SiMe3(NHSiMe3) adsorbed on β-Si3N4(0001) with 6.0 NH2 and 6.0 NH per nm², molecular adsorption, coverage 0.67 nm⁻²; ωB97M-V//r2SCAN+rVV10 (remark: not checked against measurements); adsorption energy (negative if bound): -0.68 eV
Rh(CH2CHCH2)3 on Rh(111); optB88-vdW//rev-vdW-DF2 (remark: the same calculation in rev-vdW-DF2 missed its lab check); adsorption energy (negative if bound): -1.33 eV; formation energy (against Rh(s), CH4(g) and H2(g)): 9.03 eV
CO2 adsorbed on silicon (100)-(2×1) terminated with one Cl per dimer atom, molecular adsorption, coverage 0.85 nm⁻²; rev-vdW-DF2//r2SCAN+rVV10 (remark: not checked against measurements); adsorption energy (negative if bound): -0.12 eV
atomic H adsorbed on α-cristobalite SiO2(101) with 2.4 OSiMe3 and 2.4 OH per nm², coverage 0.61 per nm²; r2SCAN+rVV10 in VASP (remark: not checked against measurements; one of several forms of this termination; at best metastable, as a reacted form is lower in r2SCAN+rVV10); adsorption energy (negative if bound): -0.13 eV; adsorption energy (against half a free H2 molecule): 2.21 eV